{"formula": "amorphous In-Zn oxide (In:Zn = 5:1)", "case": "O atom (bonded to 3 In; 2.96 Å from the defect) at an O vacancy (charge 0; the missing O was bonded to 3 In; nearest metals In at 1.6 Å, In at 1.9 Å, In at 2.1 Å, In at 3.6 Å and In at 3.6 Å)", "xc": "HSE06 on r²SCAN geometries", "remark": "such values missed their lab check; a learned potential made the glass", "NQCC C_Q for ¹⁷O [MHz]": 5.88}
{"formula": "a-InZnO (In:Zn = 1:3)", "case": "O atom (bonded to 3 Zn; to 4 Zn without the defect; 3.81 Å from the defect) at an O vacancy holding one H (charge +1; as H on metal; the missing O was bonded to 1 In and 3 Zn; nearest metals Zn at 2.0 Å, Zn at 2.1 Å, In at 2.4 Å, Zn at 2.8 Å and Zn at 3.4 Å)", "xc": "HSE06 on r²SCAN geometries", "remark": "such values missed their lab check; a learned potential made the glass", "NQCC C_Q for ¹⁷O [MHz]": 3.37}
{"formula": "amorphous InGaZnO4", "case": "O atom (bonded to 1 In, 1 Ga and 2 Zn; 3.64 Å from the defect) at an O vacancy (charge +2; the missing O was bonded to 1 In, 1 Ga and 2 Zn; nearest metals Zn at 1.9 Å, Ga at 2.0 Å, Zn at 2.4 Å, In at 2.5 Å and Ga at 3.2 Å)", "xc": "LAK on r²SCAN geometries", "remark": "such values missed their lab check; a learned potential made the glass", "NQCC C_Q for ¹⁷O [MHz]": 1.81}
{"formula": "a-InZnO (In:Zn = 1:5)", "case": "O atom (bonded to 1 In and 3 Zn; 2.87 Å from the defect) at an O vacancy with one H 2.2 Å away (charge -1; as H on metal; the missing O was bonded to 4 Zn; the metals nearest to the vacant site are Zn at 1.6 Å, Zn at 1.6 Å, Zn at 1.9 Å, Zn at 2.3 Å and Zn at 3.4 Å)", "xc": "LAK on r²SCAN geometries", "remark": "such values missed their lab check; a learned potential made the glass; it may ionize in a larger cell; metals trap two of the electrons, and in HSE06 such forms are almost never as stable as charge +1", "NQCC C_Q for ¹⁷O [MHz]": 2.86}
{"formula": "amorphous Ga-Zn oxide (Ga:Zn = 1:1)", "case": "O atom (bonded to 2 Ga and 2 Zn; to 2 Ga and 1 Zn without the defect; 3.81 Å from the defect) at an O vacancy (charge +2; the missing O was bonded to 1 Ga and 3 Zn; nearest metals Ga at 2.2 Å, Zn at 2.7 Å, Zn at 2.8 Å, Zn at 2.8 Å and Zn at 3.1 Å)", "xc": "LAK on r²SCAN geometries", "remark": "such values missed their lab check; a learned potential made the glass; includes a lasting rearrangement of the glass; the sign means little, as η is near 1", "NQCC C_Q for ¹⁷O [MHz]": 4.84}
{"formula": "amorphous In-Ga-Zn oxide (In:Ga:Zn = 1:2:1)", "case": "O atom (bonded to 2 Ga and 1 Zn; 2.92 Å from the defect) at an O vacancy (charge 0; the missing O was bonded to 1 In and 3 Ga; nearest metals Ga at 1.4 Å, In at 2.0 Å, Ga at 2.3 Å, Ga at 2.6 Å and Ga at 3.5 Å)", "xc": "LAK on r²SCAN geometries", "remark": "such values missed their lab check; a learned potential made the glass", "NQCC C_Q for ¹⁷O [MHz]": 5.39}
{"formula": "a-GaZnO (Ga:Zn = 5:1)", "case": "O atom (bonded to 3 Ga; 2.63 Å from the defect) at an O vacancy (charge +2; the missing O was bonded to 3 Ga; nearest metals Ga at 1.5 Å, Ga at 2.0 Å, Ga at 2.8 Å, Ga at 3.0 Å and Ga at 3.4 Å)", "xc": "LAK on r²SCAN geometries", "remark": "such values missed their lab check; a learned potential made the glass", "NQCC C_Q for ¹⁷O [MHz]": 4.43}
{"formula": "a-InGaO (In:Ga = 2:1)", "case": "O atom (bonded to 3 In; 2.95 Å from the defect) at an O vacancy holding two H (charge 0; as two H on metals; the missing O was bonded to 1 In and 2 Ga; nearest metals Ga at 2.0 Å, Ga at 2.1 Å, In at 2.4 Å, In at 2.9 Å and Ga at 3.6 Å)", "xc": "HSE06 on r²SCAN geometries", "remark": "such values missed their lab check; a learned potential made the glass", "NQCC C_Q for ¹⁷O [MHz]": 4.82}